First-principles data

According to r²SCAN, Cs2AlBr5 in P4/mmm has a computed smallest direct gap of 3.208 eV.

According to HSE06, LaAl2SiSn in P3m1 has a density of states within about 0.2 eV of the Fermi level of 0.335 states/eV per atom.

At the GGA-PBEsol level, Sr2Sc in I4/mmm shows a volume of 39 Å³ per atom.

At the MACE-MPA-0 (machine-learned potential) level, Fe2GaB2 in Cmmm shows a lowest optical phonon at the zone centre (negative if imaginary) of 132.5 cm⁻¹.

At the MACE-MPA-0 (machine-learned potential) level, ordered Mg0.5Zn0.5Sr in Fm-3m shows a lowest optical phonon at the zone centre (negative if imaginary) of 60.10 cm⁻¹.

At the r2SCAN+D3(BJ) level, Ca2Al2S2Se3 in P-3m1 shows a formation energy of -1.7 eV per atom.

At the GGA-PBEsol level, Ta3MoRu4Au4 in Imm2 shows a density of states within about 0.4 eV of the Fermi level of 0.611 states/eV per atom and a highest zone-centre vibration of the computed cell of 227.9 cm⁻¹.

At the PET-MAD-S 1.6 (machine-learned potential) level, Cs5AgCl4 in I4/mmm (-1.6% uniaxial strain along [001]) (remark: without LO-TO splitting) shows a highest zone-center phonon of 150 cm⁻¹.

According to GGA-PBEsol, Ag2ZnHfTe4 in I-4 has an elastic constant C13 of 43.72 GPa, an elastic constant C33 of 60.36 GPa, an elastic constant C44 of 11.74 GPa, a Poisson's ratio (Hill average) of 0.401, a longitudinal speed of sound in a polycrystal of 3.090 km/s and a transverse speed of sound in a polycrystal of 1.255 km/s.

According to HSE12s, ordered Cs0.5Na0.5MgAs0.75P0.25 in I4mm has a computed smallest direct gap of 1.511 eV.

According to rVV10, ordered Sn0.25Ge0.75O2 in C2/m has a computed smallest direct gap of 1.325 eV.

At the MS-B86bl level, Hf2PdAu3 in P4mm shows a density of states within about 0.2 eV of the Fermi level of 0.252 states/eV per atom.

According to LDA, In2Al2AsSb3 in P-4m2 has a formation energy of -0.2 eV per atom.

At the Tersoff (force field) level, ST12 Ge (+1.5% biaxial strain in the (001) plane) shows an energy relative to the unstrained cell of 3.248 meV/atom and a mean in-plane stress, positive in tension of 1.576 GPa.

At the HISS+SOC level, KCP in Cc shows an electron effective mass of 0.92 electron masses.

According to MACE-MPA-0+D3(BJ) (machine-learned potential), CsZn4P2As in P4/mmm (remark: without LO-TO splitting) has a highest zone-center phonon of 293 cm⁻¹.